Calculated properties

At the r2SCAN+rVV10 on r2SCAN geometries level, cleavage along a (111) plane doped with Cu at Ag sites in silver (Ag) in Fm-3m (Cu areal density 3.42 nm⁻², i.e. 1 per 4 in-plane primitive cells, uncharged cell, interlayer spacing 2.37 Å at the cut) (remark: not checked against measurements) shows a relaxed cleavage energy (sum over both faces) of 2.47 J m-2.

At the r2SCAN+rVV10//rev-vdW-DF2 level, the reaction NbCp(CO)3* → Nb(CO)3* + (Cp)* on Si-terminated NbSi2(10-12) (remark: this method puts whole depositions too far uphill; the surface itself rearranges) shows an energy change of the surface reaction, each species adsorbed on its own of 0.45 eV.

According to CCSD(T)//ωB97X-D3(BJ), the homogeneous gas-phase silylation step MoO2Cl2 + SiH4 → MoO2(SiH3)Cl + HCl (remark: not checked against measurements; a species has a lower, rearranged form) has an enthalpy of reaction at 298 K of 108.4 kJ/mol.

According to r2SCAN+SOC, Li5Ni3N3 in P-62m (remark: not checked against measurements) has an a-axis ρ₀λ figure of merit in the constant-mean-free-path approximation of 224 ×10⁻¹⁶ Ω m², a ρ₀λ product along c (constant mean free path approximation) of 3.97 ×10⁻¹⁶ Ω m² and a ρλ averaged over directions at constant λ of 11.5 ×10⁻¹⁶ Ω m².

According to HSE06 on r2SCAN geometries, an In atom (bonded to 6 O; 3.38 Å from the defect) at an O vacancy holding one H (charge +1; as H on metal; the missing O was bonded to 1 In, 1 Ga and 2 Zn; nearest metals In at 1.9 Å, Zn at 2.0 Å, Zn at 2.1 Å, Ga at 2.2 Å and Ga at 3.6 Å) in amorphous mixed oxide of indium, gallium and zinc in the atomic proportions 2:1:1 (remark: such values missed their lab check, which had only other elements; a learned potential made the glass; the sign means little, as η is near 1) has a C_Q (e²qQ/h) of ¹¹⁵In of 133 MHz.

According to r2SCAN, In-doped SiGe (F-43m, 2.2×10²⁰ cm⁻³, 0.926% of Si sites substituted) (chemically ordered alloy, periodic neutral impurities, r2SCAN lattice of the undoped host) (remark: the same calculation in HSE06 missed its lab check) has a relative change in the optical effective mass due to spin-orbit coupling for the undoped host at the same hole density in the rigid-band approximation of 18 %.

According to r2SCAN+rVV10, a wurtzite GaN(0001) film sandwiched between N-terminated TaN(111) electrodes under short-circuit conditions (single-domain film of 8 cation layers, sharp interfaces, rocksalt TaN electrodes strained to the film lattice) (remark: not checked against measurements) has a mean out-of-plane polar shift between the cation and anion sublattices in the bulk of 0.64 Å.

According to rev-vdW-DF2, CH2CO adsorbed on the Rh (111) facet (remark: this method missed its lab check) has an adsorption energy, with more negative values meaning stronger binding of -1.78 eV and a formation energy referenced to gas-phase CH4, H2O and H2 of 2.08 eV.

At the r2SCAN with HSE06 band edges level, tungsten in an interstitial position (W_i) in zinc-blende GeSi in F-43m (under the most favourable growth conditions for the dopant, Δμ_W = -0.93 eV relative to the elemental phase) (remark: a lower state may be missing; not checked against measurements) shows a defect formation energy ΔHD,q (q = +1, EF = EV) of 4.48 eV, a defect formation energy ΔHD,q (q = 0, EF = EV) of 4.81 eV and a defect formation enthalpy with the Fermi energy at midgap of 4.81 eV.

At the BEEF-vdW on rev-vdW-DF2 geometries level, an ordered monolayer of the thiol C6H5F9S (R-SH → RS* + ½ H2, R = 1H,1H,2H,2H-perfluorohexyl) on clean copper (111) surface (packing density 3.64 molecules/nm², 2 per supercell) (remark: not checked against measurements; without the metal adatoms that real thiolates bind) shows a monolayer formation energy per molecule from the uncoated substrate and the vapor (negative values favorable) of -1.27 eV.

According to transition-state theory on optB88-vdW//r2SCAN+rVV10, the reaction AlMe3 → C3H8Al* + H* (by C-H scission; AlMe3 = trimethylaluminium) at a full inhibitor layer of bis(dimethylamino)dimethylsilane (bound by SiMe2(NMe2)2 → SiC6H17N2* + ½ H2; 1.9 per nm²) on pristine Ru(0001) (lateral cell area 1.57 nm², under 10 Pa of gas) (remark: not checked against measurements; an unconfirmed saddle; other bonds change too; the inhibitors move aside, over an unknown barrier; with estimated vibrations) has an Arrhenius activation energy for reaction from the adsorbed state (250 °C) of 0.73 eV, a log10 of the rate constant from the adsorbed state in s⁻¹ at 250 °C of 6.1, a log10 kr (reverse reaction, kr in s⁻¹) at 250 °C of 6.6 and a base-10 logarithm of the reactive sticking coefficient, 250 °C of -1.8.

At the r2SCAN on r2SCAN+rVV10 geometries level, one HF molecule in a-SiN:H ([H] = 20 at.%, cell composition Si44N62H26) (single-cell bottleneck in a ring containing 9 silicon and 9 nitrogen atoms, center-to-nearest-atom distance 1.58 Å in the pristine glass, closest approach 1.40 Å between H and N) (remark: not checked against measurements; the glass is a bond-switching model; for the intact gas, which may also react with the glass) shows a permeation barrier (highest point on the lowest-barrier path through the glass, relative to the free gas) of 0.04 eV and a diffusion energy barrier ΔE_diff (top of the easiest pathway through the glass, with the lowest-energy site as zero) of 0.58 eV.

At the ωB97X-D3(BJ) level, gaseous Li(O2CH) (name: (formato)lithium) shows a Li partial atomic charge (Hirshfeld) of 0.60 e and a Hirshfeld charge on the formato ligand of -0.60 e.

According to r2SCAN+rVV10, the reaction [C11H19O2]* + Mo(CO)6 → [C11H19O2]Mo(CO)5* + CO at a full inhibitor layer of 2,2,6,6-tetramethyl-3,5-heptanedione (enol) (bound by Hthd + NH2* → C11H19O2* + NH3; 1.7 per nm²) on amorphous Si3N4, surface groups: 4.3 NH2/nm² + 4.3 NH/nm² (A = 1.16 nm² per cell) (remark: not checked against measurements; its edge-sharing tetrahedra may be unusually reactive; one patch of a glass that a learned potential made; the slab has a lower form) has an ETS relative to the separated reactants of 1.57 eV, an activation barrier from the adsorbed state of 2.00 eV, an E(adsorbed products) − E(separated reactants) of 1.18 eV and an E(separated products) − E(separated reactants) of 1.20 eV.

According to ωB97M-V//ωB97X-D3(BJ), the gas-phase dissociation CF2ClCF2Cl⁺ (much stretched) → CF2Cl⁺ + CF2Cl (parent molecule: 1,2-dichlorotetrafluoroethane) (remark: not checked against measurements; DFT may falsely share the charge between the ion's pieces) has a ΔE of dissociation at 0 K of 0.78 eV.

At the r2SCAN+rVV10//rev-vdW-DF2 level, CH3N(CH2)CH3 adsorbed on the Co (0001) facet (remark: the same calculation in rev-vdW-DF2 missed its lab check) shows a formation energy referenced to gas-phase CH4, NH3 and H2 of 2.25 eV.

According to transition-state theory on r2SCAN+rVV10, the reaction BuSH → SBu* + H* (by S-H scission, with the H going to the surface's N; BuSH = butanethiol) on clean TiN(100) (lateral cell area 1.16 nm², under 10 Pa of gas) (remark: this method missed its lab check on sticking probabilities; the product can fall back, so it assumes a further step that takes 1 s; with estimated vibrations) has a log10(r_net / s⁻¹) per site at 150 °C, competing reactions neglected of -0.8, a log10(r_net / s⁻¹) per site at 250 °C, competing reactions neglected of -3.3, a log10(r_net / s⁻¹) per site at 350 °C, competing reactions neglected of -4.9 and a log10(r_net / s⁻¹) per site at 450 °C, competing reactions neglected of -6.0.

According to r2SCAN+rVV10, the reaction SiMe3(NMe2) → C5H14NSi* + H* (by C-H scission, on the surface's metal atoms; SiMe3(NMe2) = (dimethylamino)trimethylsilane) on Mo(110) with a (2×1) array of threefold-coordinated O adatoms at a coverage of 0.5 ML (A = 1.12 nm² per cell) (remark: this method missed its lab check on barriers) has an activation barrier from the adsorbed state of 0.48 eV and an ETS relative to the separated reactants of -0.45 eV.

According to LAK + defect scattering theory, a tungsten dopant on a molybdenum site (W_Mo) in trimolybdenum silicide (Mo3Si) in Pm-3n (remark: not checked against measurements; spin-orbit coupling would change it) has a dρ_0/dc (c → 0) of 0.168 μΩ cm per at.%.

According to PBEsol + defect scattering theory, an aluminum dopant on a titanium site (Al_Ti) in titanium disilicide (TiSi2) in Fddd (axes labelled so that c > b > a) (remark: not checked against measurements) has an average residual resistivity per at.% over crystal directions, dilute limit of 26.0 μΩ cm per at.%.

According to TASK on r2SCAN geometries, InP (F-43m) with S on 3.12% of the P sites (6.1×10²⁰ cm⁻³) (periodic array of neutral dopants, at the undoped r2SCAN+rVV10 lattice, no spin-orbit coupling) (remark: the same calculation in HSE06 missed its lab check; the sampled k-points may miss some valleys) has a conduction-electron optical mass m_opt of 0.275 mₑ and a Drude plasma frequency of 1.75 eV.

At the LDA on r2SCAN+rVV10 geometries level, an unsupported 4-cation-layer HfO2 (110) slab cleaved from the tetragonal P42/nmc phase (hkl relative to a 3.6 Å × 3.6 Å × 5.2 Å cell, unpassivated, symmetry enforced) (remark: not checked against measurements) shows a polymorph energy of the bulk from which the slab was cut, measured from the monoclinic (P21/c) bulk of 114.6 meV per cation.

At the r2SCAN+rVV10 level, the band of the bend of SiH bonded to three Si (4 modes per cell) at the reacting site after the step Cl* + H* → HCl(g) (at two bonded surface atoms (Ge-Cl and Ge-H)) on H/Si(110) (H-capped everywhere but the reacting site) (in-plane cell area of 1.3 nm²) (remark: not checked against measurements; this method's intensities are noisy on Si and Ge, and weak ones by twofold or more; the product may have lower forms) shows an IR intensity per cell with the field normal to the surface of 1.7 km/mol.

At the ωB97M-V//ωB97X-D3(BJ) level, gaseous Ir(SMe2) (name: (dimethyl sulfide)iridium) (remark: not checked against measurements) shows an adiabatic ionization energy of 6.71 eV.

At the rev-vdW-DF2 level, the band of the rock of CH2 bonded to C and N (mixed with the rock of CH3 bonded to C; the lower in wavenumber of 2 such; 2 modes per cell) at the reacting site after the step O-H* + Hf(NEtMe)4 → O-Hf(NEtMe)3* + HNEtMe on OH/H-terminated Ge(100)-(2×1) (one of each per dimer, all OH on the same side of the dimer row) (in-plane cell area of 1.3 nm²) (remark: not checked against measurements; the product may have lower forms) shows an IR intensity per cell with the field normal to the surface of 1.9 km/mol.

According to HISS, Cd on Si's site in 4H-SiC in P63mc (on the hexagonal site of Si, net spin 3 μB at charge +1 and 2 μB at charge 0) (remark: such barriers missed their lab check, and real ones can be far lower) has a classical hole trapping barrier from configuration-coordinate potential energy curves, defect charge 0 before capture of 0.18 eV and a Marcus barrier height for hole trapping at the defect with charge 0 of 0.13 eV.

According to RPBE//rev-vdW-DF2, an adlayer of OH on Ni/Si-terminated NiSi(010) (axes b < a < c) (1.16 nm² cell) (remark: not checked against measurements; the surface itself rearranges) has a mean reaction energy per adsorbate for forming the adlayer from H2O(g) and H2(g), at 8.7 nm⁻² of -0.75 eV, a mean reaction energy per adsorbate for forming the adlayer from H2O(g) and H2(g), at 10.4 nm⁻² of -0.59 eV and a mean reaction energy per adsorbate for forming the adlayer from H2O(g) and H2(g), at 12.1 nm⁻² of -0.47 eV.

According to r2SCAN+rVV10, the reaction SiMe3(NMe2) → SiC4H12N* + CH3* (SiMe3(NMe2) = (dimethylamino)trimethylsilane) on bare WC(0001), ending in W (A = 0.88 nm² per cell) (remark: this method missed its lab check on barriers; a lower, reacted state exists) has an activation barrier from the adsorbed state of 0.60 eV.

According to RPBE//rev-vdW-DF2, Hacac adsorbed on Sc/Si-terminated ScSi(010) (axes c < a < b) (Hacac: acetylacetone (enol)) (remark: the same calculation in rev-vdW-DF2 missed its lab check; the program warned about an electronic state) has an adsorption energy, with more negative values meaning stronger binding of -1.31 eV and a formation energy referenced to gas-phase CH4, H2O and H2 of 4.80 eV.

At the DD-RSH-CAM level, Mn on Zn's site in ZnInGaO4 in R3m (remark: this method missed its lab check on levels) shows an E_ZPL (hole capture, initial charge 0) of 2.70 eV, a relaxation energy E_rel (hole capture, initial charge 0) of 1.59 eV, an average vibrational quantum for hole capture by a center of charge 0 of 55 meV, a lower limit of the Huang-Rhys parameter for hole capture at q = 0 of 28.7, a classical NMP hole-capture barrier (initial charge state 0) of 0.19 eV and a photoluminescence peak energy for radiative recombination of a valence-band hole with the defect in charge state 0 of 1.11 eV.

At the harmonic transition-state theory on RPBE//rev-vdW-DF2 level, Co/Si-terminated CoSi2(110): SiH3OC(CH3)(CHC(CH3)(O))* -> SiH2OC(CH3)(CHC(CH3)(O))* + H* (remark: a lower, chelated state may have been missed; it probably has a faster way to split) shows a log10 of the forward rate constant in s⁻¹ at 200 °C of 8.8, a log10 of the forward rate constant in s⁻¹ at 300 °C of 9.4 and a log10 of the forward rate constant in s⁻¹ at 400 °C of 9.9.

According to r2SCAN, an O atom (bonded to 4 In; 3.20 Å from the defect) at interstitial H (charge -1; as H on metal; nearest metals In at 1.8 Å, In at 2.1 Å, In at 2.9 Å, In at 2.9 Å and In at 3.2 Å) in amorphous In-Ga-Zn oxide (In:Ga:Zn = 10:1:1) (remark: such values missed their lab check; a learned potential made the glass; usually not the lowest form at this charge) has a ¹⁷O C_Q of 2.17 MHz and an EFG tensor asymmetry of 0.67.